Computed values

| formula | symmetry | case | theory | remark | ²⁷Al Fermi contact coupling A_iso [MHz] | ²⁷Al anisotropic hyperfine constant b (A∥ = a + 2b) [MHz] |
|---|---|---|---|---|---|---|
| wurtzite AlN | P63mc | Ag on Al's site, charge 0, spin 1, about C1 symmetry, nucleus: Al with 4 N at 1.88 to 1.90 Å, 4.59 Å from the atom with the most spin | HSE06 | the isotropic part lacks core polarization | -7.48 | 0.35 |
| alpha-aluminium oxide | - | lanthanum–zirconium defect pair (La_Al–Zr_Al), charge -1, spin 1, about C1 symmetry, nucleus: Al with 6 O at 1.73 to 2.03 Å, 3.32 Å from the atom with the most spin | DD-PBE0 on HSE06 geometries | the isotropic part lacks core polarization | 13.8 | 0.78 |
| ordered Hf0.5Zr0.5O2 | Pc | aluminum–aluminum defect pair (Al_Hf–Al_Hf), polar orthorhombic phase, Hf and Zr in alternate (001) planes, charge -1, spin 1/2, about C1 symmetry, nucleus: Al with 5 O at 1.86 to 2.21 Å, part of the defect, 2.75 Å from the atom with the most spin | HSE06 | this charge is never the stable one; the isotropic part lacks core polarization | -4.31 | 0.58 |